We ran DLPNO-CCSD(T)/CBS//B3LYP-D4 plus ωB97M-V/SMD solvation on the reaction H$_{3}$PO$_{4}$(aq) + Al(NH$_{2}$)$_{2}$(NH$_{3}$)(NHAl(NH$_{2}$)$_{2}$(NH$_{3}$))(aq) → P(O)(OH)$_{2}$(OAl(NH$_{2}$)$_{2}$(NH$_{3}$))(aq) + Al(NH$_{2}$)$_{3}$(NH$_{3}$)(aq) (in pure water, 1 M undissociated molecules, continuum solvation only) (remark: checked against only a few measurements) and found that its Gibbs free energy change for the reaction at 25 °C is -160.7 kJ mol⁻¹.
When the reaction Y-O + NH3 → Y-NH2 + H-O of one molecule with one Y-O bond in amorphous Y2Si2O7 (at one 2.3 Å bond picked as typical, with the attacked Y bonded to 7 O, and the leaving O to 4 Y at angles of 98°, 105° and 125° to the bond, with the molecule beside it, before it reacts) is calculated with r²SCAN+rVV10 (remark: a learned potential made the glass; other bonds change too), the interatomic distance from the attacked Y center to the leaving-group O is 2.25 angstrom, the Y–N_mol distance at the attacked Y is 2.72 angstrom, the distance between the attacking molecule's nitrogen and the transferring hydrogen is 1.03 angstrom and the separation between the departing oxygen and the hydrogen being transferred is 5.36 angstrom.
When SiH$_{2}$Cl$_{2}$ on hydroxylated α-Al$_{2}$O$_{3}$(1$\bar{1}$02) (4.1 terminal OH, 4.1 bridging OH per nm²) (adsorbed without dissociation, 0.82/nm²) is calculated with RPBE-D3//r²SCAN+rVV10 (remark: not checked against measurements; at best metastable, as a reacted form is lower in r2SCAN+rVV10), the adsorption energy (negative if bound) is -1.21 eV.
We ran optB88-vdW//rev-vdW-DF2 on the reaction Cu(acac)2* + H* → Cu(acac)* + Hacac* on Al/Cu-terminated θ-CuAl2(101) (Hacac: acetylacetone (enol), acac: acetylacetonate) (remark: this method puts whole depositions too far uphill) and found that its reaction energy with each species adsorbed separately is 0.57 eV.
When the ligand transfer F* + Ga(NMe2)3 → NMe2* + GaF(NMe2)2, which hands NMe2 to a top In atom (originally bonded to 6 F) on InF$_{3}$(01$\bar{1}$2) (simulation cell with a 1.17 nm² cross-section parallel to the surface) is calculated with r²SCAN+rVV10 (remark: the saddle may be that of another motion), the nitrogen-indium distance in the transition-state geometry, for the bond that forms is 2.09 angstrom, the gallium-fluorine distance in the transition-state geometry, for the bond that forms is 1.80 angstrom, the r(Ga-N) at the TS, bond broken is 3.83 angstrom and the lower bound for the TS imaginary mode (magnitude) is 37 cm⁻¹.
We ran r²SCAN on HSE06 geometries on a H interstitial adjacent to Cd substituting for Ga in GaP (charge -1, spin 1/2, about C3v symmetry, nucleus: P with 3 Ga at 2.32 to 2.33 Å and 1 Cd at 2.50 Å, 5.6 Å from the atom with the most spin, mean of 3 alike) (remark: this charge is never the stable one) and found that its Voronoi spin population of the atom is 0.021 electrons.
When an O atom (bonded to 3 In; 2.79 Å from the defect) at interstitial H (charge +1; as a hydroxyl; nearest metals In at 2.5 Å, In at 2.5 Å, In at 2.7 Å, Ga at 2.7 Å and Ga at 2.7 Å) in amorphous indium gallium oxide with an atomic In:Ga ratio of 1:2 is calculated with DFT-r2SCAN (remark: not checked against measurements; a learned potential made the glass; without the cell's charged background, about 0.2 eV higher per unit of positive charge; with the core hole its sign may differ), the initial-state O 1s core-level binding energy shift relative to the O average in the defect-free film is -0.72 eV and the defect-induced initial-state shift in the O 1s binding energy of the same atom is 0.09 eV.
When an ordered monolayer of the thiol C6H5F9S (R-SH → RS* + ½ H2, R = 1H,1H,2H,2H-perfluorohexyl) on clean Ru(0001) (coverage 3.17 molecules nm⁻², 2 per surface cell) is calculated with rev-vdW-DF2 (remark: this kind of calculation missed its lab check; such changes were mostly too negative), the ΔΦ is -0.16 eV.
We ran PBEsol on HSE06 geometries on O substituting for C adjacent to Mg substituting for Si in 4H-SiC (space group P6$_{3}$mc) (4H polytype, charge +1, spin 1/2, on the hexagonal site of C and the quasi-cubic site of Si, about C1 symmetry, nucleus: Si with 4 C at 1.85 to 1.89 Å, 1.85 Å from the atom with the most spin, the higher in isotropic coupling's size of 2 such) (remark: the isotropic part lacks core polarization) and found that its Si-29 contact hyperfine constant is 15.3 MHz and its ²⁹Si anisotropic hyperfine parameter b (with A∥ = a + 2b) is -0.72 MHz.
When a N interstitial in m-ZrO$_{2}$ (net magnetization 1 μB (q = -2), 0 μB (q = -3)) is calculated with DD-r²SCAN + one-dimensional multiphonon theory with HSE06 coupling (remark: one charge is never the lowest (negative U); the carrier changes its orbital on the way; the host also self-traps holes; from an extrapolated curve; other routes probably dominate; such values missed their lab check badly, and real capture can be far faster), the direct multiphonon hole capture cross-section at 300 K, charge state -3 is 4.1e-19 cm².
When the reaction MoF6* → MoF5* + F* on Mo(321) precovered with 10.8 NH per nm² (1.11 nm² cell) is calculated with optB88-vdW//rev-vdW-DF2 (remark: the same calculation in rev-vdW-DF2 missed its lab check on clean surfaces' barriers; the layer rearranges into a higher form than its reference, and a lower one may exist; further bonds break past the saddle), the activation energy (E$_{a}$) relative to the adsorbed reactant state is 1.23 eV and the transition-state energy relative to the gas-phase reactant is -1.53 eV.
We ran PBEsol ΔSCF on r²SCAN geometries on Mg substituting for Hf adjacent to C substituting for O in monoclinic HfO$_{2}$ (charge -2, on the O site with 3 Hf at 2.04 to 2.14 Å, atom: Mg with 6 O at 2.02 to 2.30 Å, part of the defect) (remark: such values missed their lab check, which had only other elements; the frozen core may make Mg's shifts 10 to 20% too large) and found that its ΔE$_{B}$(Mg 2p) relative to Mg_Hf (q = -2) is 0.17 eV.
We ran rev-vdW-DF2 on the band of the wag of NH2 bonded to Hf and Si (mixed with the C-C stretch of CH3 bonded to C; N-C stretch of CH2 bonded to C and N; one mode per cell) at the reacting site after the step N-H* + Hf(NEtMe)4 → N-Hf(NEtMe)3* + HNEtMe on Si(100)-(2×1), with one NH2 and one H on each dimer, and every NH2 on the same side of the row (1.2 nm² cell) (remark: the product may have lower forms) and found that its harmonic wavenumber is 860 cm⁻¹.
When N$_{2}$O(ads) on O-precovered Rh(111) with an O areal density of 9.9 × 10^14 cm⁻² (1.01 nm² of surface per periodic cell) is calculated with optB88-vdW//rev-vdW-DF2 (remark: the same calculation in rev-vdW-DF2 missed its lab check on clean surfaces; the search may have missed a lower arrangement of the layer; it binds differently on the clean surface), the E$_{ads}$ − E$_{ads}$(clean surface), positive if weaker is 0.27 eV.
We ran r²SCAN+rVV10 on the reaction Si-CH3 + CH3OH → Si-OCH3 + CH4 of one molecule with one Si-CH3 bond in hydrogenated amorphous silicon carbide (a-SiC:H, 42 at.% H, Si$_{40}$C$_{44}$H$_{60}$ cell) (at one typical 1.88 Å bond of the attacked SiC4 unit, leaving-group C attached to 3 H and 1 Si, its other bonds at 106°, 108° and 120° to this one) (remark: not checked against measurements; the glass is a bond-switching model) and found that its encounter complex energy relative to the infinitely separated molecule and glass is 0.34 eV.
When the elementary step Co(CH$_{2}$CHCH$_{2}$)(CO)$_{3}$* + * → Co(CH$_{2}$CHCH)(CO)$_{3}$* + H* on Co(0001) is calculated with optB88-vdW//rev-vdW-DF2 (remark: this method puts whole depositions too far uphill; a ligand is bound by another atom than usual), the reaction energy with each species adsorbed separately is -0.27 eV.
When the fourth intermediate in the aqueous cleavage of the Si-O bond of Si(OH)3-OB(OH)3⁻ (a cluster model of borosilicate glass) by HF with HCl (3 further explicit waters, etchant at 1 mol/L, its parts already together, associative path; at this point: adduct) is calculated with ωB97M-V/SMD//B3LYP-D4, the Wiberg bond order (WBO) of the silicon–oxygen bond to the leaving group is 0.37, the IAO-derived charge of the silicon center is 1.92 e, the net atomic charge of the leaving O from IAO population analysis is -0.73 e and the Wiberg bond order of the new Si–F bond is 0.51.
We ran r²SCAN on HSE06 geometries on Mg substituting for Ga adjacent to Ca substituting for Ga in GaN (charge -1, spin 1/2, about Cs symmetry, nucleus: N with 2 Ga at 1.93 Å, 1 Mg at 2.09 Å and 1 Ca at 2.23 Å, with the most spin) (remark: in a test radical the isotropic part was over 25% off the all-electron value) and found that its ¹⁴N Fermi contact hyperfine constant is 46.4 MHz and its ¹⁴N dipolar HFCC A$_{dip}$ (A∥ = A$_{iso}$ + 2A_dip) is 34.9 MHz.
We ran rev-vdW-DF2 on the band of the C-H stretch of CH2 bonded to C and N (the lower in wavenumber of 2 such; 3 modes per cell) at the reacting site after the step O-H* + Hf(NEt2)4 → O-Hf(NEt2)3* + HNEt2 on α-cristobalite SiO2(101) with 4.9 single silanols per nm² (1.6 nm² cell) (remark: such values missed their lab check in r2SCAN+rVV10; the product may have lower forms) and found that its intensity-weighted harmonic frequency ΣI_iω_i/ΣI_i is 2844 cm⁻¹.
We ran DFT-r2SCAN on an O atom (bonded to 1 In and 2 Ga; 3.38 Å from the defect) at an O vacancy (charge 0; the missing O was bonded to 2 Ga and 1 Zn; nearest metals Ga at 1.6 Å, Zn at 1.7 Å, Ga at 2.2 Å, Ga at 2.6 Å and In at 3.3 Å) in a-In–Ga–Zn–O with cation ratio In:Ga:Zn = 1:4:1 (remark: not checked against measurements; a learned potential made the glass; with the core hole its sign may differ) and found that its initial-state O 1s core-level binding energy shift relative to the O average in the defect-free film is 0.09 eV and its defect-induced initial-state shift in the O 1s binding energy of the same atom is 0.06 eV.
We ran PW6B95-D3(BJ)//ωB97X-D3(BJ) on the gas-phase silylation reaction Mo(N(CH$_{3}$)$_{2}$)4 + SiH$_{2}$Cl$_{2}$ → Mo(N(CH$_{3}$)$_{2}$)3(SiHCl$_{2}$) + HN(CH$_{3}$)$_{2}$ (remark: not checked against measurements; part of the path wasn't followed, so the barrier may be higher) and found that its enthalpy of the singlet transition state for step 2 of 2 relative to the separated reactants at 298 K is 85.4 kJ mol⁻¹.
When the gas-phase reaction Mo(PF3)5 → Mo(PF3)4 + PF3 is calculated with a collision-limit estimate on r²SCAN-D4//PBE0-D3(BJ) (remark: not checked against measurements), the maximum possible log10 k∞ at 200 °C, k∞ in s⁻¹ is 0.4, the maximum possible log10 k∞ at 300 °C, k∞ in s⁻¹ is 3.6 and the maximum possible log10 k∞ at 400 °C, k∞ in s⁻¹ is 5.9.
When diffusion of the Si self-interstitial along the coincidence interface of Si-terminated NiSi2(111) with Ta-terminated WC-type TaN(0001) (matched at 7:12 surface cells, rotated by 10.9°, TaN strained by -1% and -1%) is calculated with DFT-PBEsol (remark: the same calculation in r2SCAN missed its lab check; an idealized interface; the defect's lowest form includes an antisite, and might come apart), the E$_{segr}$ vs the same defect in bulk NiSi$_{2}$ (<0 = bound) is -3.13 eV.
We ran DFT-r2SCAN on a Ga DB (As_3 back-bonds) with added F near the HfO$_{2}$/GaAs(110) interface (0.9 Å deep in GaAs from interface 2, the bottom (110) face of GaAs in contact with HfO$_{2}$) (remark: one site in one model; the site was built around H, so may be tight; a lower structure may be missing; the passivant also bonds to other atoms; not checked against measurements) and found that its dissociation energy for release of a free F atom, defect charge q = 0 in both initial and final states is 5.57 eV, its F binding energy E$_{b}$ (free-atom reference, E$_{F}$ at the GaAs VBM, positive = bound) is 4.76 eV, its energy released on binding a free F atom with the Fermi level in the middle of the GaAs band gap is 5.19 eV and its F binding energy E$_{b}$ (free-atom reference, positive if bound, E$_{F}$ at the GaAs CBM) is 5.57 eV.